{"compound": "CoH4Na", "space_group": "P4/mmm", "method": "DFT-r2SCAN", "modulus of rigidity [GPa]": 31, "Young's modulus E [GPa]": 78}
{"compound": "CuSbSe", "space_group": "Pmn2_1", "method": "DFT-r2SCAN", "modulus of rigidity [GPa]": 22, "Young's modulus E [GPa]": 60}
{"compound": "Mn2Pd3", "space_group": "I4/mmm", "method": "DFT-r2SCAN", "modulus of rigidity [GPa]": 63, "Young's modulus E [GPa]": 166}
{"compound": "Mn3P", "space_group": "I4/mmm", "method": "DFT-r2SCAN", "modulus of rigidity [GPa]": 59, "Young's modulus E [GPa]": 148}
{"compound": "Be2Cu3O5", "space_group": "Pmmm", "method": "r²SCAN+U", "modulus of rigidity [GPa]": 48, "Young's modulus E [GPa]": 134}
{"compound": "NaOsO3", "space_group": "Pnma", "method": "DFT-r2SCAN", "modulus of rigidity [GPa]": 99, "Young's modulus E [GPa]": 248}
{"compound": "ordered W0.5Mo0.5S4", "space_group": "P1", "method": "r²SCAN+D4", "modulus of rigidity [GPa]": 15, "Young's modulus E [GPa]": 38}
{"compound": "Ni3O4", "space_group": "Cmmm", "method": "r²SCAN+U", "modulus of rigidity [GPa]": 89, "Young's modulus E [GPa]": 226}
{"compound": "As3Ba2Fe2GeZn2", "space_group": "Pm", "method": "DFT-r2SCAN", "modulus of rigidity [GPa]": 28, "Young's modulus E [GPa]": 73}
{"compound": "O9Sb2Sr4", "space_group": "P321", "method": "DFT-r2SCAN", "modulus of rigidity [GPa]": 44, "Young's modulus E [GPa]": 113}
{"compound": "Be2CoFe4Si", "space_group": "I4/mcm", "method": "DFT-r2SCAN", "modulus of rigidity [GPa]": 93, "Young's modulus E [GPa]": 235}
{"compound": "CsSbTe2", "space_group": "R-3m", "method": "r²SCAN+rVV10", "modulus of rigidity [GPa]": 17, "Young's modulus E [GPa]": 42}